First-principles data

Calculations on Zn4In2As3I5 (Amm2) with HSE06 yield a calculated bandgap of 2.00 eV.